Calculated properties

At the DD-r2SCAN level, substitutional Sn paired with substitutional Al in cubic diamond (carbon) (most stable configuration of each charge state) shows a lowest principal value of the elastic dipole (positive if it expands the crystal) (charge +1, Fermi level at the valence band top) of 35.8 eV, a middle principal value of the elastic dipole (positive if it expands the crystal) (charge +1, Fermi level at the valence band top) of 79.9 eV and a highest principal value of the elastic dipole (positive if it expands the crystal) (charge +1, Fermi level at the valence band top) of 79.9 eV.
At the r2SCAN-D4//ωB97X-D3(BJ) level, the gas-phase dissociative electron attachment e⁻ + Se(NH2)(NHtBu) → Se(NHtBu)⁻ + NH2 (remark: not checked against measurements) shows a thermochemical threshold energy at 0 K of 0.73 eV.
According to PBEsol, an isolated Mn adatom on Cu(110) (remark: the same calculation in r2SCAN+rVV10 missed its lab check on barriers) has a hopping diffusion barrier in the easiest direction of 0.165 eV, a hopping diffusion barrier in the second easiest direction of 1.240 eV and a barrier for exchange with a surface atom of 0.244 eV.
At the r2SCAN+rVV10//rev-vdW-DF2 level, SiH₂CH₃ adsorbed on the Ru/Si-terminated (110) facet of RuSi with CsCl-type structure at an Cl precoverage of 7.2 per nm² (lateral cell area: 0.97 nm²) (remark: the same calculation in rev-vdW-DF2 missed its lab check on clean surfaces; the surface itself rearranges) shows a formation energy (against CH4(g), SiH4(g) and H2(g)) of -0.68 eV and a change in adsorption energy from the clean surface (positive if weaker) of 0.58 eV.
According to HSE06, a substitutional Ru impurity at the Sn site in rutile tin dioxide (charge 0, spin 1, about D2h symmetry, nucleus: Ru with 6 O at 1.98 to 2.01 Å, part of the defect and with the most spin) (remark: not checked against measurements) has a quadrupole coupling eQVzz/h of ¹⁰¹Ru of 199 MHz and a field-gradient asymmetry η of 0.04.
According to RPBE on rescaled r2SCAN geometries, a freestanding NW (wire axis ∥ [110], D = 1.57 nm) of tetragonal TaP (tantalum phosphide) (space group I4₁md) (periodic Ta₂₉P₂₉ cell of 58 atoms, current parallel to the wire, at 300 K) (remark: not checked against measurements; partly reconstructed from the ideal cut) has a ballistic conductance (Fermi level shifted by -0.2 eV) of 5.50 G₀, a ballistic conductance (Fermi level shifted by -0.1 eV) of 5.11 G₀, a ballistic conductance (Fermi level shifted by +0.1 eV) of 5.93 G₀ and a ballistic conductance (Fermi level shifted by +0.2 eV) of 6.23 G₀.
At the RPBE//r2SCAN+rVV10 level, the removal of one surface atom as Nb(g) on initially bare Nb(110), after adsorbing 9.8 Br per nm² (0.92 nm² cell) (remark: not checked against measurements; an upper bound) shows a removal energy (at the easiest site found, with any ligands taken from the surface) of 5.80 eV.
At the binary-encounter-Bethe (BEB) theory on Hartree-Fock orbitals with an ωB97M-V threshold level, gaseous VO(OiPr)2 (name: diisopropoxooxovanadium) (remark: not checked against measurements) shows a total electron-impact ionization cross section at 12 eV of 0.279 Å².
According to CCSD(T)//ωB97X-D3(BJ), the gas-phase dissociative ionization e⁻ + SnMe3(SMe) → SnMe2(SMe)⁺ + CH3 + 2 e⁻ (remark: not checked against measurements) has a thermochemical threshold energy at 0 K of 9.26 eV.
According to RPBE on rescaled rev-vdW-DF2 geometries, Zr-substituted hexagonal MoSi₂(101̄1) (one Mo site, 1.7 Å below the Si-terminated surface) (remark: the same calculation in rev-vdW-DF2 missed its lab check on pure metals) has a substitution energy (Zr taken from solid Zr, Mo returned to solid Mo) of -0.49 eV and a segregation energy (from the like site 4.6 Å deep, negative if this site is favored) of -0.74 eV.
At the r2SCAN level, Ta on Ga's site in beta-Ga2O3 (space group C2/m) (on the Ga site with 6 O neighbours at a mean 2.00 Å, net spin 0 μB at charge +2 and 1 μB at charge +1) (remark: one charge would lose its carrier to a band; from an extrapolated curve; such values missed their lab check) shows a relaxation energy (charge +1, from the geometry of charge +2) of 0.80 eV and a Huang Rhys factor (charge +1, from the geometry of charge +2) of 18.
According to r2SCAN on PBEsol geometries, randomly placed Ti atoms on Ni sites in NiSi (space group Pnma) (3.1 per 100 lattice sites, or 6% of the Ni sites) has a density of states at the Fermi level of 0.32 states/(eV atom).